In2S3 in I41/amd, at 600 K / DFT (r2SCAN) / cubic forces at classical thermal displacements percent of harmonic: 27 / four phonon percent of heat carrying phonons scattering: 14 / tunnelling percent of conductivity: 25
Ag<sub>2</sub>Cu<sub>2</sub>TiS<sub>4</sub> in I-42m, calculated at 300 K / DFT (r2SCAN) / cubic forces at classical thermal displacements percent of harmonic: 21 / four phonon percent of heat carrying phonons scattering: 18 / tunnelling percent of conductivity: 21
hcp Co in P63/mmc, at 600 K / DFT (r2SCAN) / cubic forces at classical thermal displacements percent of harmonic: 24 / four phonon percent of heat carrying phonons scattering: 39 / tunnelling percent of conductivity: 2
BiHfIrO<sub>6</sub> in P-31c, calculated at 300 K / DFT (r2SCAN) / cubic forces at classical thermal displacements percent of harmonic: 16 / four phonon percent of heat carrying phonons scattering: 10 / tunnelling percent of conductivity: 16
LaYS<sub>3</sub> in Pnma, calculated at 600 K / DFT (r2SCAN) / cubic forces at classical thermal displacements percent of harmonic: 22 / four phonon percent of heat carrying phonons scattering: 10 / tunnelling percent of conductivity: 20
PtS<sub>2</sub> in P6<sub>3</sub>mc, calculated at 600 K / r2SCAN+rVV10 / cubic forces at classical thermal displacements percent of harmonic: 17 / four phonon percent of heat carrying phonons scattering: 11 / tunnelling percent of conductivity: 0.00
Gd<sub>2</sub>Si<sub>2</sub>O<sub>7</sub> in C2/m, calculated at 600 K / DFT (r2SCAN) / cubic forces at classical thermal displacements percent of harmonic: 19 / four phonon percent of heat carrying phonons scattering: 25 / tunnelling percent of conductivity: 15
RuAsO4 in I41md, at 600 K / DFT (r2SCAN) / cubic forces at classical thermal displacements percent of harmonic: 17 / four phonon percent of heat carrying phonons scattering: 14 / tunnelling percent of conductivity: 10
ZnV<sub>2</sub>Te<sub>2</sub>O<sub>10</sub> in P-1, calculated at 600 K / DFT (r2SCAN) / cubic forces at classical thermal displacements percent of harmonic: 20 / four phonon percent of heat carrying phonons scattering: 16 / tunnelling percent of conductivity: 36
CuMgRhO<sub>4</sub> in Imma, calculated at 600 K / DFT (r2SCAN) / cubic forces at classical thermal displacements percent of harmonic: 23 / four phonon percent of heat carrying phonons scattering: 7 / tunnelling percent of conductivity: 6
YAlWO<sub>6</sub> in P-31c, calculated at 600 K / DFT (r2SCAN) / cubic forces at classical thermal displacements percent of harmonic: 20 / four phonon percent of heat carrying phonons scattering: 7 / tunnelling percent of conductivity: 18
CrVO4-type InPO<sub>4</sub> in Cmcm, calculated at 600 K / DFT (r2SCAN) / cubic forces at classical thermal displacements percent of harmonic: 17 / four phonon percent of heat carrying phonons scattering: 12 / tunnelling percent of conductivity: 7
PtSO<sub>4</sub> in P4<sub>2</sub>/m, calculated at 600 K / DFT (r2SCAN) / cubic forces at classical thermal displacements percent of harmonic: 19 / four phonon percent of heat carrying phonons scattering: 18 / tunnelling percent of conductivity: 3
4H-SnS<sub>2</sub>, calculated at 300 K / r2SCAN+rVV10 / cubic forces at classical thermal displacements percent of harmonic: 15 / four phonon percent of heat carrying phonons scattering: 4 / tunnelling percent of conductivity: 1
CuMnCr<sub>4</sub>S<sub>8</sub> in F-43m, calculated at 300 K / DFT (r2SCAN) / cubic forces at classical thermal displacements percent of harmonic: 17 / four phonon percent of heat carrying phonons scattering: 5 / tunnelling percent of conductivity: 2
Al2GeO4 in Ama2, at 600 K / DFT (r2SCAN) / cubic forces at classical thermal displacements percent of harmonic: 21 / four phonon percent of heat carrying phonons scattering: 20 / tunnelling percent of conductivity: 9